Computed values

compound, space group, system, theory, remark, result
bare W(110), -, "ordered monolayer of the carboxylic acid C11H5F17O2 (R-COOH → RCOO* + ½ H2, R = 1H,1H,2H,2H-perfluorodecyl)", rev-vdW-DF2, "not checked against measurements; a small difference, which magnifies errors", reaction energy per additional molecule as coverage goes from 2.36 to 2.83 nm⁻² (negative if favourable) -2.6 eV
"HfO2, tetragonal, S.G. P42/nmc, 6.25% of cation sites occupied by Ti", -, "coherent with the (001) plane of the polar phase at -2% biaxial strain, in its own most stable orientation, one SQS supercell (Hf30Ti2O64)", r²SCAN+rVV10, "the tetragonal cell is distorted, and is tetragonal only on average", effective coordination of Ti atoms 4.6; mean Ti bond length 1.896 Å; effective coordination of Hf atoms 6.5; mean Hf bond length 2.113 Å; effective coordination of O atoms 3.2; mean O bond length 2.099 Å
a-InGaZnO (In:Ga:Zn = 2:2:1), -, "O atom (bonded to 3 Ga; 3.49 Å from the defect) at interstitial H (charge -1; as H on metal; nearest metals In at 1.8 Å, In at 2.0 Å, Ga at 2.8 Å, In at 3.1 Å and Zn at 3.2 Å)", HSE06 on r²SCAN geometries, such values missed their lab check; a learned potential made the glass; usually not the lowest form at this charge, nuclear quadrupole coupling constant C_Q of ¹⁷O 6.16 MHz
tetragonal RuO2 (ruthenia), "P42/mnm, No. 136", "Vac(Ru) (q = 0), reference state for the removed atom: pure Ru", PBEsol on rescaled r²SCAN geometries, "not checked against measurements; run without spin, though r2SCAN would give the crystal moments", energy of formation 3.07 eV
the reaction AlCl3* + ScI3* → AlCl3I* + ScI2* on Al/Sc-terminated Al3Sc(111), -, -, optB88-vdW//rev-vdW-DF2, this method puts whole depositions too far uphill, "reaction energy E_rxn, non-interacting separate adsorbates 1.29 eV"
H-terminated Si(110) (apart from the reaction site), -, "band of the scissor of SbH2 bonded to Si (one mode per cell) at the reacting site after the step SbH3(g) → SbH2* + H* (at two bonded surface atoms (bare Si and bare Si)), A_cell = 1.3 nm²", DFT (PBEsol), "not checked against measurements; the product may have lower forms; rough, from few k-points", IR intensity per cell summed over both in-plane directions 54 km/mol
appearance of Cl⁺ from gaseous TiHCl under electron impact (co-products: TiH + 2 e⁻), -, -, CCSD(T)//ωB97X-D3(BJ), not checked against measurements, thermochemical threshold E_th(0 K) 17.91 eV
Sn in place of one Si atom in the top plane of the Co/Si-terminated CoSi(100) surface, -, -, RPBE on rescaled rev-vdW-DF2 geometries, the same calculation in rev-vdW-DF2 missed its lab check on pure metals; the clean slab may be magnetic, ΔE_sub for host + α-Sn(s) → Sn-substituted host + Si(s) 0.36 eV
amorphous SiO2 with 4.1 OH per nm², -, "reaction O-H* + RuCp2 → O-Ru(C5H5)* + CpH (RuCp2 = bis(cyclopentadienyl)ruthenium) at a full inhibitor layer of acetic acid (bound by AcOH + OH* → C2H3O2* + H2O; 3.4 per nm²), less one molecule per cell,, 1.45 nm² cell", rev-vdW-DF2//r²SCAN+rVV10, not checked against measurements; one patch of a glass that a learned potential made; the slab has a lower form, "transition-state level, with the zero of energy at the separated reactants 1.64 eV; activation energy E_a referenced to the adsorbed state 2.19 eV; E_TS(inhibited) − E_TS(uninhibited), each at its best site 1.00 eV; reaction energy to the adsorbed products, relative to the separated reactants 0.66 eV; energy of the separated products relative to the separated reactants 1.88 eV"
[MoO2(C6H7O7)(OH)] in water, -, "octahedral, singlet, ligand bound by 1 alcohol O and 2 carboxyl O, protonated at carboxyl O ×3; ligand, in any protonation state: citrate", ωB97M-V/SMD//B3LYP-D4 with 12 explicit outer waters, -, total IAO charge on the outer water molecules 0.29 e
a-InGaZnO (In:Ga:Zn = 5:1:3), -, "O atom (bonded to 2 In and 1 Ga; 2.86 Å from the defect) at interstitial H (charge +1; as a hydroxyl; nearest metals Zn at 2.4 Å, In at 2.6 Å, Ga at 2.6 Å, In at 2.8 Å and In at 3.1 Å)", HSE06 on r²SCAN geometries, such values missed their lab check; a learned potential made the glass, nuclear quadrupole coupling constant C_Q of ¹⁷O 5.55 MHz
aqueous cleavage of the Si-O bond of Si(OH)3-OSiH3 (a cluster model of SiO2) by water (helped by acetic acid), -, "3 additional explicit water molecules, 1 M etchant, associative mechanism", LC-ωPBE-D3(BJ)/SMD//B3LYP-D4, "this method missed its lab check; in ωB97M-V/SMD it lies below a neighboring minimum, so is no barrier from that side", Gibbs free energy of TS3 (H transfer) relative to the separated reactants at 25 °C 73.2 kJ mol⁻¹
bare Mo(110), -, "reaction Mo(CO)6 → Mo(CO)5* + CO* at a full inhibitor layer of methanesulfonic acid (bound by MeSO3H → CH3SO3* + ½ H2; 5.9 per nm²), less one molecule per cell,, 1.54 nm² cell, gas at 10 Pa", transition-state theory on r²SCAN+rVV10, "not checked against measurements; a by-product's leaving isn't counted; an unconfirmed saddle; the product can fall back, so it assumes a further step that takes 1 s; the reference layer relaxed to a lower form; with estimated vibrations", "log10 of the net turnover frequency in s⁻¹ at 150 °C, neglecting competing reactions -16.8; log10 of the net turnover frequency in s⁻¹ at 250 °C, neglecting competing reactions -16.5; log10 of the net turnover frequency in s⁻¹ at 350 °C, neglecting competing reactions -16.3"
amorphous TiO2 with 4.1 OH/nm², -, "reaction O-H* + MoO2Cl2 → O-MoO2Cl* + HCl at a full inhibitor layer of 3-hexyne (bound by hexyne + H* → C6H11*; 2.7 per nm²), less one molecule per cell,, lateral cell area 1.46 nm², under 10 Pa of gas", transition-state theory on optB88-vdW//r²SCAN+rVV10, not checked against measurements; an unconfirmed saddle; one patch of a glass that a learned potential made; the separated products may be too high; with estimated vibrations, "log10 of the net turnover frequency in s⁻¹ at 250 °C, neglecting competing reactions 4.2; log10 of the net turnover frequency in s⁻¹ at 400 °C, neglecting competing reactions 4.1; log10 of the net turnover frequency in s⁻¹ at 550 °C, neglecting competing reactions 4.0"
Al, Fm-3m, "N-O pair (interstitial N and interstitial O), 108-site supercell, 3.24 Å apart, sharing no host neighbours, N beside 4 Al, O beside 4 Al", r2SCAN meta-GGA, "not checked against measurements; the interaction reaches far, so further shells and periodic images may matter", "E_bind (> 0 attractive, < 0 repulsive) 0.100 eV"
rhombohedral Pb2ZrTiO6 (lead zirconate titanate 50/50), "R3m, No. 160", "W(Pb), site 3a, first coordination shell 9 × O, average site–O distance 2.77 Å", r²SCAN with HSE06 band edges, "spin-orbit coupling matters here, and is left out; less sure for a partly filled d or f shell; a charge may not be stable; the host's gap is unsure", E(4+/3+) - E_VBM 2.36 eV; E_CBM - E(4+/3+) 1.52 eV; E(3+/2+) - E_VBM 2.53 eV; E_CBM - E(3+/2+) 1.35 eV
TiN, Fm-3m, "Cl trapped at a vacancy of Ti, Cl next to 6 N and 4 Ti, including the vacancy's formation, Cl taken from Cl2 gas, removed Ti referred to the pure element", r2SCAN meta-GGA, not checked against measurements, heat of solution without zero-point correction 8.84 eV; zero-point-corrected energy of solution ΔE_sol 8.89 eV
amorphous Ga-Zn mixed oxide with a molar Ga-to-Zn ratio of 1:5, -, "O atom (bonded to 1 Ga and 2 Zn; 3.85 Å from the defect) at interstitial H (charge +1; as a hydroxyl; nearest metals Ga at 2.3 Å, Zn at 2.6 Å, Ga at 2.7 Å, Zn at 2.9 Å and Zn at 3.1 Å)", r2SCAN meta-GGA, "not checked against measurements; a learned potential made the glass; without the cell's charged background, about 0.2 eV higher per unit of positive charge; with the core hole its sign may differ", "initial-state oxygen 1s core-electron binding energy minus its mean value in the film without defects 0.26 eV; initial-state contribution to the O 1s binding energy shift, referenced to the same atom with no defect present 0.65 eV"
the gas-phase ion-pair formation e⁻ + RhFCl → RhF⁺ + Cl⁻ + e⁻, -, -, CCSD(T)//ωB97X-D3(BJ), not checked against measurements, thermochemical threshold E_th(0 K) 9.15 eV
C substituting for Si at the (114)[1-10] symmetric tilt grain boundary in C11b WSi2, -, one solute atom per 0.82 nm², r2SCAN meta-GGA, not checked against measurements, "lowest segregation energy, referenced to a substitutional site in bulk WSi2 (negative values favour segregation) -2.53 eV"
amorphous In2O3, -, "O atom (neighbours In at 2.09 Å (which has 5 O), In at 2.09 Å (6 O), In at 2.11 Å (5 O)), defect-free, quenched sample 1, 1 eV broadening, energy scale calibrated to ZnO's measured peak", r²SCAN with half a core hole, such values missed their lab check; a learned potential made the glass, onset energy of the oxygen K-edge NEXAFS spectrum at the 0.25 Mb level 530.87 eV; center of mass of the O K-edge XAS spectrum between 528 and 548 eV 538.41 eV; O K-edge NEXAFS peak position (1st of 3) 533.3 eV; photon energy of O K-edge absorption peak 2 of 3 538.0 eV; energy of the 3rd of 3 absorption maxima at the oxygen K edge 539.8 eV
amorphous In-Zn mixed oxide with a molar In-to-Zn ratio of 1:3, -, "Zn atom (bonded to 4 O; 3.05 Å from the defect) at interstitial H (charge -1; as H on metal; nearest metals Zn at 1.7 Å, Zn at 1.8 Å, Zn at 2.5 Å, Zn at 2.6 Å and Zn at 3.0 Å)", r2SCAN meta-GGA, such values missed their lab check; a learned potential made the glass; usually not the lowest form at this charge; includes a lasting rearrangement of the glass, nuclear quadrupole coupling constant C_Q of ⁶⁷Zn 26.9 MHz; quadrupolar asymmetry parameter η_Q 0.26
amorphous Ga-Zn mixed oxide with a molar Ga-to-Zn ratio of 5:1, -, "Ga atom (bonded to 5 O; 3.34 Å from the defect) at an O vacancy holding one H (charge +1; as H on metal; the missing O was bonded to 3 Ga; nearest metals Ga at 1.8 Å, Ga at 2.2 Å, Ga at 2.4 Å, Ga at 3.3 Å and Ga at 3.5 Å)", LAK on r²SCAN geometries, "such values missed their lab check; a learned potential made the glass; the sign means little, as η is near 1", ⁷¹Ga quadrupole coupling C_Q (eQV_zz/h) 9.0 MHz
CoSi2, Fm-3m, "free-standing 0.75 nm thick (110) film, 4 atomic layers, with 5 Cl atoms/nm² adsorbed in an ordered layer on the top face, 300 K, current along [001]", PBEsol on rescaled r²SCAN geometries, not checked against measurements, ballistic-limit G/W 3.66 G₀/nm; Sharvin conductance per unit area 0.377 ×10¹⁵ S/m²; ballistic conductance per unit area normalised by its bulk value 0.468; conductivity normalised by its bulk value at the same constant τ 0.134; ballistic conductance relative to the clean film along the same crystal direction 0.561
4H-carborundum, -, "Ba(Si), -2 charged defect on a quasi-cubic Si site of the 4H lattice", r2SCAN meta-GGA, -, on-site force constant of Ba along the softest direction 17.6 eV/Å²; on-site force constant of Ba along the intermediate principal axis 17.6 eV/Å²; largest eigenvalue of the on-site force-constant matrix of Ba 20.0 eV/Å²
baddeleyite-type hafnium(IV) oxide, -, "Bi(Hf), global-minimum configuration found for each charge state", DD-r²SCAN, not checked against measurements, "lowest principal value of the defect elastic dipole, q = -1, Fermi energy at the valence-band maximum (expansion positive) 13.0 eV; elastic dipole tensor, middle principal component, q = -1, E_F at VBM, positive if the defect expands the lattice 16.6 eV; highest principal component of the elastic dipole tensor, P_max (charge state -1, Fermi level at the valence band maximum, positive for expansion of the host) 20.7 eV"
gaseous MoO2Cl(OEt), -, name: chloro(ethoxo)dioxomolybdenum, PBE0-D3(BJ)//ωB97X-D3(BJ), not checked against measurements, vertical IP 11.00 eV; vertical electron affinity (VEA) 0.97 eV; adiabatic EA 1.90 eV; vertical electron detachment energy of the anion 2.65 eV
wurtzite AlN alloyed with Sc at 25% of the cation sites, -, "(0001)-oriented film at +1% biaxial strain, single Al36Sc12N48 special quasirandom structure, monodomain", r2SCAN meta-GGA, not checked against measurements, "out-of-plane d33,f of a substrate-clamped film 10.96 pm/V"
SiH3⁻ + OH channel of dissociative attachment to SiH3(OH) in the gas phase, -, -, CCSD(T)//ωB97X-D3(BJ), not checked against measurements, thermochemical threshold E_th(0 K) 3.87 eV
cubic yttrium sesquioxide, "Ia-3, No. 206", "Ge(Y), charge -1, on the Y site with 6 O at 2.28 Å, atom: O with 3 Y at 2.15 to 2.26 Å, 2.9 Å from the defect", r2SCAN meta-GGA, -, QTAIM atomic charge of O in the ground state -1.42 e; change in O Bader charge relative to the perfect crystal 0.05 e
gaseous SiHMe2, -, name: hydridodimethylsilicon, binary-encounter-Bethe (BEB) theory on Hartree-Fock orbitals with an ωB97M-V threshold, not checked against measurements, maximum of the total ionization cross section σ_ion(E) for electron collisions 9.87 Å²; incident electron energy at maximum ionization cross section 66 eV
HfCl4 on a free-standing MoSe2 monolayer, -, molecularly adsorbed at 0.66 per nm², r²SCAN+rVV10, -, "E_def,surf 0.00 eV; E_def(adsorbate) 0.01 eV; E_int between the deformed adsorbate and surface -0.46 eV; nonlocal vdW term of the adsorption energy -0.34 eV; ZPE change on adsorption 0.01 eV; highest-frequency harmonic mode of the adsorbate 396 cm^-1"